Calculated properties

Within r²SCAN+rVV10 on rev-vdW-DF2 geometries, an ordered monolayer of the phosphonic acid C7H9O3P (R-PO(OH)2 → RPO3H* + H*, R = benzyl, H* on a surface anion) on bare monoclinic WO3(001) (1.84 molecules per nm², 1 per cell) (remark: this kind of calculation missed its lab check; such changes were mostly too negative; protons moved, so the layer isn't quite the equation's product) is found to have a coating-induced vacuum level shift without band bending of -1.34 eV.
Within r²SCAN+rVV10 on rev-vdW-DF2 geometries, an ordered monolayer of the sulfonic acid C8H18O3S (R-SO3H → RSO3* + ½ H2, R = octyl) on bare Ta(110) (4.35 molecules per nm², 1 per cell) (remark: this kind of calculation missed its lab check; such changes were mostly too negative) is found to have a work function shift relative to the uncoated surface of -3.71 eV.
Within optB88-vdW on rev-vdW-DF2 geometries, an ordered monolayer of the thiol C10H5F17S (R-SH → RS* + H*, R = 1H,1H,2H,2H-perfluorodecyl, H* on a surface anion) on bare AlN(10-10) (2.16 molecules per nm², 1 per cell) (remark: this kind of calculation missed its lab check; such changes were mostly too negative) is found to have a coating-induced vacuum level shift without band bending of -0.62 eV.
An ordered monolayer of the phosphonic acid C12H11O3P (R-PO(OH)2 → RPO3H* + ½ H2, R = biphenyl-4-yl) on clean Rh(111) (surface density 4.6 molecules per nm², 2 in each cell) was studied in r²SCAN+rVV10 on rev-vdW-DF2 geometries (remark: this kind of calculation missed its lab check; such changes were mostly too negative), where its work function shift relative to the uncoated surface equals -2.11 eV.
Within r²SCAN+rVV10 on rev-vdW-DF2 geometries, an ordered monolayer of the aminosilane C14H16F17NSi (O-H* + R-SiMe2(NMe2) → O-SiMe2R* + HNMe2, R = 1H,1H,2H,2H-perfluorodecyl) on α-quartz SiO2(10-10) with 7.6 vicinal silanols per nm² (surface density 2.55 molecules per nm², 2 in each cell) (remark: this kind of calculation missed its lab check; such changes were mostly too negative) is found to have a coating-induced vacuum level shift without band bending of 0.17 eV.
An ordered monolayer of the sulfonic acid C10H5F17O3S (R-SO3H → RSO3* + H*, R = 1H,1H,2H,2H-perfluorodecyl, H* on a surface anion) on bare rutile TiO2(110) (2.09 molecules per nm², 2 per cell) was studied in r²SCAN+rVV10 on rev-vdW-DF2 geometries (remark: this kind of calculation missed its lab check; sensitive to the slab's thickness; such changes were mostly too negative), where its coating-induced vacuum level shift without band bending equals -0.07 eV.
Within BEEF-vdW on rev-vdW-DF2 geometries, an ordered monolayer of the phosphonic acid C11H23O3P (R-PO(OH)2 → RPO3H* + ½ H2, R = undec-10-enyl) on pristine RuAl(110) (surface density 3.19 molecules per nm², 2 in each cell) (remark: this kind of calculation missed its lab check; r2SCAN+rVV10's magnetism here may be an artefact; such changes were mostly too negative) is found to have a work function shift relative to the uncoated surface of -1.13 eV.
Within rev-vdW-DF2, an ordered monolayer of the phosphonic acid C12H27O3P (R-PO(OH)2 → RPO3H* + ½ H2, R = dodecyl) on theta-TaN(0001) terminated by Ta (surface density 3.36 molecules per nm², 1 in each cell) (remark: this kind of calculation missed its lab check; such changes were mostly too negative; a packing that reacted further is lower, so the layer may not last) is found to have a work function shift relative to the uncoated surface of -3.03 eV.
Within rev-vdW-DF2, an ordered monolayer of the phosphonic acid C8H19O3P (R-PO(OH)2 → RPO3* + H2, R = octyl) on clean Ag(111) (surface density 4.63 molecules per nm², 1 in each cell) (remark: this kind of calculation missed its lab check; such changes were mostly too negative) is found to have a work function shift relative to the uncoated surface of 0.45 eV.
Within optB88-vdW on rev-vdW-DF2 geometries, an ordered monolayer of the carboxylic acid C13H23F3O2 (R-COOH → RCOO* + ½ H2, R = 12,12,12-trifluorododecyl) on clean Ir(111) (surface density 3.14 molecules per nm², 1 in each cell) (remark: this kind of calculation missed its lab check; such changes were mostly too negative; noisy by about 0.05 eV) is found to have a work function shift relative to the uncoated surface of -1.22 eV.
Within rev-vdW-DF2, an ordered monolayer of the carboxylic acid C19H38O2 (R-COOH → RCOO* + H*, R = octadecyl, H* on a surface anion) on pristine (10-10) surface of wurtzite ZnO (surface density 3.98 molecules per nm², 2 in each cell) (remark: this kind of calculation missed its lab check; such changes were mostly too negative) is found to have a coating-induced vacuum level shift without band bending of -0.66 eV.
An ordered monolayer of the thiol C12H26S (R-SH → RS* + ½ H2, R = dodecyl) on bare Pd(111) (4.36 molecules per nm², 2 per cell) was studied in rev-vdW-DF2 (remark: this kind of calculation missed its lab check; r2SCAN+rVV10's magnetism here may be an artefact; such changes were mostly too negative), where its work function shift relative to the uncoated surface equals -1.68 eV.
An ordered monolayer of the alkyne C20H38 (R-C≡CH → RCC* + ½ H2, R = octadecyl) on bare TiN(100) (3.2 molecules per nm², 2 per cell) was studied in optB88-vdW on rev-vdW-DF2 geometries (remark: this kind of calculation missed its lab check; such changes were mostly too negative; noisy by about 0.05 eV), where its work function shift relative to the uncoated surface equals 0.76 eV.
Within optB88-vdW on rev-vdW-DF2 geometries, an ordered monolayer of the silanetriol C2H8O3Si (O-H* + R-Si(OH)3 → O-Si(OH)2R* + H2O, R = ethyl) on OH-terminated 4H-SiC(0001), one OH per outermost Si atom (surface density 4.07 molecules per nm², 1 in each cell) (remark: this kind of calculation missed its lab check; on the hexagonally stacked one of this polytype's two terraces; such changes were mostly too negative; the silanes aren't cross-linked; the uncoated slab has two close forms, which differ in work function) is found to have a coating-induced vacuum level shift without band bending of -0.09 eV.
An ordered monolayer of the thiol C18H38S (R-SH → RS* + ½ H2, R = octadecyl) on clean Ti(0001) (surface density 5.39 molecules per nm², 2 in each cell) was studied in rev-vdW-DF2 (remark: this kind of calculation missed its lab check; r2SCAN+rVV10's magnetism here may be an artefact; such changes were mostly too negative; without spin, though the layer may be magnetic), where its work function shift relative to the uncoated surface equals -2.14 eV.
Within r²SCAN+rVV10 on rev-vdW-DF2 geometries, an ordered monolayer of the carboxylic acid C8H8O2 (R-COOH → RCOO* + ½ H2, R = benzyl) on clean Pt(111) (surface density 5 molecules per nm², 2 in each cell) (remark: this kind of calculation missed its lab check; such changes were mostly too negative) is found to have a work function shift relative to the uncoated surface of -1.94 eV.